Computed values

Task: estimate the harmonic transition-state theory on r²SCAN+rVV10//rev-vdW-DF2 result for the loss of one H atom from adsorbed C$_2$H$_4$ to the Mo(110) surface, leaving CH$_2$CH* and H*, at an oxygen precoverage of 8.0 atoms per nm² (slab cell with a surface area of 1.12 nm²) (remark: the same calculation in rev-vdW-DF2 missed its lab check on clean surfaces' barriers; the layer rearranges into a higher form than its reference, and a lower one may exist; any barrier to entering the layer is left out).
Answer: log10 of the reactive uptake coefficient at 300 °C, excluding site blocking by the layer 0.0

Q: What does harmonic transition-state theory on optB88-vdW//rev-vdW-DF2 give for the bond-breaking step N$_2$H$_4$* → NH$_2$NH* + hydrogen adatom on rhodium (111) with a preadsorbed CH$_2$CHCH$_2$ density of 2.0 nm⁻² (slab cell with a surface area of 1.01 nm²) (remark: the same calculation in rev-vdW-DF2 missed its lab check on clean surfaces' barriers; any barrier to entering the layer is left out)?
A: The log10 of the reactive uptake coefficient at 300 °C, excluding site blocking by the layer is -0.1.

Task: estimate the harmonic transition-state theory on optB88-vdW//rev-vdW-DF2 result for the reaction Ru(C6H6)(chd)* → Ru(cyclo[CCHCHCHCHCH])(chd)* + H* on Ru(0001) precovered with 5.0 O per nm² (1.59 nm² cell, chd: 1,3-cyclohexadiene) (remark: the same calculation in rev-vdW-DF2 missed its lab check on clean surfaces' barriers; any barrier to entering the layer is left out; may be too fast, as any rise to the separated fragments isn't counted).
Answer: log10 of the reactive uptake coefficient at 300 °C, excluding site blocking by the layer 0.0

Task: estimate the harmonic transition-state theory on r²SCAN+rVV10//rev-vdW-DF2 result for the reaction Ir(EtCp)(cod)* → Ir(cyclo[C(CHCH3)CHCHCHCH])(cod)* + H* on Ir(111) precovered with 5.0 O per nm² (1.61 nm² cell, cod: 1,5-cyclooctadiene) (remark: the same calculation in rev-vdW-DF2 missed its lab check on clean surfaces' barriers; any barrier to entering the layer is left out; may be too fast, as any rise to the separated fragments isn't counted).
Answer: log10 of the reactive uptake coefficient at 300 °C, excluding site blocking by the layer 0.0